Calculated properties

KAuS₃ (#15), (001) facet, 10.3 Å thick film by PET-OMat-S (machine-learned potential) → surface energy γ 0.0 J/m^2
Cs₂SnHg₂Te₄ (#12), (100) facet, 8.1 Å thick film by r²SCAN+rVV10 → surface energy γ 0.3 J/m^2
HgZn4SeTe4 (R3m), (11-20) surface, 8.6 Å film by HSE → surface energy γ 0.2 J/m^2
WCoPt₂ (#139), (100) facet, 5.7 Å thick film by EAM (force field) → surface energy γ 2.3 J/m^2
Mn2FeGa (Fm-3m), (110) surface, 6.1 Å film by GGA-PBEsol → surface energy γ 2.2 J/m^2
Zr₄WZn₃ (#123), (110) facet, 11.8 Å thick film by GGA-PBEsol → surface energy γ 2.0 J/m^2
Ba2MgBi2 (Cmc21), (110) surface, 9.6 Å film by MACE-MPA-0+D3(BJ) (machine-learned potential) → surface energy γ 0.8 J/m^2
Mg₂Cd₂S₃Te (#160), (112̄0) facet, 4.2 Å thick film by r²SCAN → surface energy γ 0.4 J/m^2
SrAl₂Te₄ (#97), (100) facet, 4.1 Å thick film by GGA-PBEsol → surface energy γ 0.2 J/m^2
Cd₃Zn₂SeTe₄ (#44), (010) facet, 8.8 Å thick film by SOGGA (remark: doubtful: it includes the strain energy of another functional's geometry) → surface energy γ 0.3 J/m^2
Ba₄SbTe₂Br (#139), (100) facet, 13.8 Å thick film by rev-vdW-DF2 (remark: doubtful: it includes the strain energy of another functional's geometry) → surface energy γ 0.4 J/m^2
Ni₃Al (#59), (001) facet, 4.3 Å thick film by PET-MAD-S 1.6 (machine-learned potential) → surface energy γ 2.1 J/m^2